[PBEsol on HSE06 geometries] wurtzite AlN, Sc_Al-N_i associate, charge +2, spin 1/2, about Cs symmetry: net spin on all the Al atoms = 0.08 electrons, net spin on all the N atoms = 0.89 electrons, net spin on all the Sc atoms = 0.03 electrons
[PBEsol on HSE06 geometries] θ-Al2O3 in C2/m, Si on Al's site next to Si on Al's site, charge -1, spin 1/2, on the Al site with 4 O at a mean 1.77 Å and the Al site with 6 O at a mean 1.93 Å, about Cs symmetry (remark: this charge is never the stable one): net spin on all the Al atoms = 0.34 electrons, net spin on all the O atoms = 0.38 electrons, net spin on all the Si atoms = 0.28 electrons